First-principles data

We ran r2SCAN+U on Mn2NbV3O12 (C2/m) and found that its m(Nb) is 0.03 μ_B.
We ran r2SCAN meta-GGA on BaPd₂Si₂ (C2/c) and found that its Ba 5d PDOS at EF (states/eV/Ba atom) is 0.44, its Pd 4d PDOS at EF (states/eV/Pd atom) is 0.17 and its Si 3p PDOS at EF (states/eV/Si atom) is 0.36.
When Ti2FeIr (P4/mmm) is calculated with r2SCAN meta-GGA, the D(EF) with spin-orbit interaction is 0.52 per eV per atom and the cohesive energy including spin-orbit coupling is 5.71 eV per atom.
When TiNb₂C₂ (C2/c) is calculated with r2SCAN meta-GGA, the stiffness coefficient c44 is 117 GPa, the stiffness coefficient c55 is 122 GPa, the stiffness coefficient c66 is 88.9 GPa, the stiffness coefficient c15 is 6.3 GPa, the stiffness coefficient c25 is -34.8 GPa and the stiffness coefficient c35 is 8.9 GPa.
When UCu2Ge2 (I4/mmm) is calculated with r2SCAN meta-GGA, the average QTAIM atomic volume of U is 21.7 Å3, the average QTAIM atomic volume of Cu is 13.6 Å3 and the average QTAIM atomic volume of Ge is 18.3 Å3.
When Cr₂WF₈ (P-1) is calculated with r2SCAN+U, the stiffness coefficient c24 is 0.6 GPa, the stiffness coefficient c25 is 4.3 GPa, the stiffness coefficient c26 is 0.7 GPa, the stiffness coefficient c34 is -27.9 GPa, the stiffness coefficient c35 is 3.2 GPa and the stiffness coefficient c36 is 0.1 GPa.
When Ti₆CoNi₂ (Amm2) is calculated with r2SCAN meta-GGA, the magnitude of CQ(Ni) is 9.14 MHz and the frequency of the uppermost Ni NQR line is 4.60 MHz.
When Ca₂SnVO₆ (P2₁/c) is calculated with r2SCAN+U, the Curie temperature TC is 10 K, the TMF is 13 K, the TCW is 13 K, the magnon bandwidth W is 10 meV, the spin-wave stiffness is 32 meV Å² and the A_exch is 0.11 pJ/m.